Simulation summary

According to PBEsol ΔSCF on r2SCAN geometries, Ag_i in sapphire (Al2O3) (charge +1, atom: Ag with 6 O at 2.17 to 2.18 Å and 2 Al at 2.25 to 2.26 Å, part of the defect) (remark: such values missed their lab check, which had only other elements; metastable, as the same atoms form a lower defect) has a core-level Ag 3d binding-energy shift (relative to Ag on Al's site at charge -2) of 2.80 eV.